PBE gives a neutral Si-on-Sn antisite (next to 4 Ge) in Sn2Si3Ge5 (Cm) (30-atom cell) a mean outward shift of the defect site's first shell of neighbours of -0.181 Å and a largest shift of a host atom of 0.191 Å.

r2SCAN predicts that a neutral Cu antisite on the Na site (Cu<sub>Na</sub>) (13-fold site) in Na<sub>2</sub>Cu<sub>4</sub>S<sub>3</sub> (C2/m) (36-atom cell) has a mean outward shift of the defect site's first shell of neighbours of -0.036 Å and a largest shift of a host atom of 0.167 Å.

PBEsol predicts that a neutral Sb-on-Co antisite (12-fold site) in Co2Sb (P4/nmm) (24-atom cell) has a mean outward shift of the defect site's first shell of neighbours of 0.076 Å and a largest shift of a host atom of 0.215 Å.

PBE predicts that a neutral N vacancy (next to 1 Ge and 3 Si) in SnGeSi4N8 (R3m) (28-atom cell) has a mean outward shift of the defect site's first shell of neighbours of 0.039 Å and a largest shift of a host atom of 0.093 Å.

PBEsol predicts that a neutral vacancy on the Ta sublattice (V<sub>Ta</sub>) in ordered Ta<sub>0.4</sub>Nb<sub>0.6</sub>N (P-6m2) (40-atom cell) has a mean outward shift of the defect site's first shell of neighbours of 0.076 Å and a largest shift of a host atom of 0.152 Å.

PBE gives a neutral vacancy on the Sr sublattice (V<sub>Sr</sub>) in ordered Sr<sub>0.5</sub>Ca<sub>0.5</sub>Br<sub>2</sub> (R-3m) (24-atom cell) a mean outward shift of the defect site's first shell of neighbours of 0.109 Å and a largest shift of a host atom of 0.130 Å.

PBEsol predicts that a neutral Te antisite on the Zn site (Te<sub>Zn</sub>) in Zn<sub>2</sub>Cd<sub>3</sub>S<sub>4</sub>Te (I-4m2) (30-atom cell) has a mean outward shift of the defect site's first shell of neighbours of 0.337 Å and a largest shift of a host atom of 0.445 Å.

PBEsol gives a neutral Mg antisite on the Zn site (Mg<sub>Zn</sub>) in ordered Mg<sub>0.5</sub>Zn<sub>0.5</sub>O (P3m1) (36-atom cell) a mean outward shift of the defect site's first shell of neighbours of -0.005 Å and a largest shift of a host atom of 0.028 Å.

PBEsol predicts that a neutral Zn-on-Cd antisite in MgCdZnO3 (P21) (24-atom cell) has a mean outward shift of the defect site's first shell of neighbours of -0.173 Å and a largest shift of a host atom of 0.228 Å.

PBEsol predicts that a neutral vacancy on the Si sublattice (V<sub>Si</sub>) (next to 3 Ge and 1 Si) in ordered Si<sub>0.375</sub>Ge<sub>0.625</sub> (Pmm2) (under +0.75% of biaxial strain in the (100) plane ({110} on the underlying cubic axes), 32-atom cell) has a mean outward shift of the defect site's first shell of neighbours of -0.221 Å and a largest shift of a host atom of 0.274 Å.

PBEsol predicts that a neutral oxygen vacancy (5-fold site) in KMnO₂ (#62) (32-atom cell) has a mean outward shift of the defect site's first shell of neighbours of 0.035 Å and a largest shift of a host atom of 0.225 Å.

PBEsol gives a neutral O vacancy (site 1 of 8) in HfZrTi2O8 (Pm) (24-atom cell) a mean outward shift of the defect site's first shell of neighbours of 0.010 Å and a largest shift of a host atom of 0.144 Å.

rev-vdW-DF2 gives a neutral vacancy on the Se sublattice (V<sub>Se</sub>) (site 6 of 7) in W<sub>2</sub>Mo<sub>2</sub>Se<sub>7</sub>Te (Pm) (24-atom cell) a mean outward shift of the defect site's first shell of neighbours of -0.058 Å and a largest shift of a host atom of 0.138 Å.

r2SCAN gives a neutral vacancy on the Ga sublattice (V<sub>Ga</sub>) in zinc blende GaAs (32-atom cell) a mean outward shift of the defect site's first shell of neighbours of -0.140 Å and a largest shift of a host atom of 0.140 Å.

PBEsol predicts that a neutral Mg antisite on the Li site (Mg<sub>Li</sub>) in orthorhombic LiMgN (24-atom cell) has a mean outward shift of the defect site's first shell of neighbours of 0.042 Å and a largest shift of a host atom of 0.154 Å.

PBEsol predicts that a neutral vacancy on the Mn sublattice (V<sub>Mn</sub>) in InMnO<sub>3</sub> (P6<sub>3</sub>/mmc) (30-atom cell) (remark: not the ground state) has a mean outward shift of the defect site's first shell of neighbours of 0.285 Å and a largest shift of a host atom of 0.404 Å.

r2SCAN predicts that a neutral vacancy on the Sr sublattice (V<sub>Sr</sub>) (next to 6 Te) in Sr<sub>3</sub>SeTe<sub>2</sub> (P-6m2) (24-atom cell) has a mean outward shift of the defect site's first shell of neighbours of 0.016 Å and a largest shift of a host atom of 0.027 Å.

PBEsol gives a neutral vacancy on the O sublattice (V<sub>O</sub>) (site 16 of 16) in Ba<sub>3</sub>SrMo<sub>4</sub>O<sub>16</sub> (P1) (24-atom cell) a mean outward shift of the defect site's first shell of neighbours of 0.074 Å and a largest shift of a host atom of 0.199 Å.

PBE predicts that a neutral Au-on-Al antisite in MnAu2Al (Fm-3m) (32-atom cell) has a mean outward shift of the defect site's first shell of neighbours of 0.109 Å and a largest shift of a host atom of 0.109 Å.

PBEsol predicts that a neutral Ge antisite on the Si site (Ge<sub>Si</sub>) in ordered Si<sub>0.5</sub>Ge<sub>0.5</sub> (Imm2) (32-atom cell) has a mean outward shift of the defect site's first shell of neighbours of 0.040 Å and a largest shift of a host atom of 0.047 Å.

r2SCAN gives a neutral Sc-on-Al antisite in ScAlO3 (R32) (40-atom cell) a mean outward shift of the defect site's first shell of neighbours of 0.127 Å and a largest shift of a host atom of 0.172 Å.

LDA predicts that a neutral vacancy on the In sublattice (V<sub>In</sub>) (site 2 of 3) in In<sub>6</sub>AlP<sub>7</sub> (I-4m2) (28-atom cell) has a mean outward shift of the defect site's first shell of neighbours of -0.296 Å and a largest shift of a host atom of 0.320 Å.

PBE+D3(BJ) predicts that a neutral vacancy on the Se sublattice (V<sub>Se</sub>) (site 1 of 4) in ZrSnSe<sub>4</sub> (P-3m1) (36-atom cell) has a mean outward shift of the defect site's first shell of neighbours of 0.058 Å and a largest shift of a host atom of 0.567 Å.

PBE predicts that a neutral vacancy on the In sublattice (V<sub>In</sub>) in InAlO<sub>3</sub> (P6<sub>3</sub>/mmc) (30-atom cell) has a mean outward shift of the defect site's first shell of neighbours of 0.233 Å and a largest shift of a host atom of 0.234 Å.